DFT results

SiP (silicon monophosphide) in I4mm, no. 107 by mBEEF => DOS within ~0.2 eV of EF 0.178 states/eV per atom, average Fermi velocity 15.36 10⁵ m/s
Li5PSe in P4/mmm, on the lattice of Li5PS by DFT (PBEsol) => static dielectric constant ε0 13
Sc3Ga2N5 in R-3m, no. 166 by r2SCAN meta-GGA (remark: doubtful) => average lattice thermal conductivity at 300 K 8.674 W/m-K, κL along the c axis at 300 K 5.404 W/m-K, Tr(κL)/3 at 300 K with zero isotopic mass variance 8.723 W/m-K
In4Ga3Sb3As4 in R3m, no. 160 by PET-OMAD-S (machine-learned potential) (remark: without LO-TO splitting) => top zone-centre optical mode 245 cm⁻¹
Ni3Zn3Ga in R-3m by PET-OMat-S (machine-learned potential) (remark: without LO-TO splitting) => top zone-centre optical mode 275 cm⁻¹
LiAu5Al in P4/mmm, no. 123 by DFT-LDA => DOS within ~0.2 eV of EF 0.304 states/eV per atom
AlAsGeSe in P3m1, on the lattice of AlAsSiSe by MACE-MPA-0+D3(BJ) (machine-learned potential) => minimum optical phonon frequency ω_min at the Γ point (imaginary modes negative) 48.80 cm⁻¹
WRh in P4/nmm, no. 129, with the lattice vectors of WAg by DFT (PBEsol) => average nearest-neighbor distance 2.760 angstrom, mean bond length between the Rh site and its 12 nearest neighbours 2.851 angstrom
K2CrO2 in P-3m1, no. 164 by DFT (PBEsol) => magnetic moment per atom 0.6 μB per atom
Ag2HgCl2Br2 in C2, +2.25% shear strain between [001] and [010] by r2SCAN meta-GGA => calculated electronic band gap 1.6 eV
In2AlP2As in I-4m2, no. 119 by SG4 => minimum optical phonon frequency ω_min at the Γ point (imaginary modes negative) 51.50 cm⁻¹
HfZrGe2O8 in I-4 by BEEF-vdW (remark: doubtful) => direction-averaged hole mass mh (harmonic mean) 1.578 m₀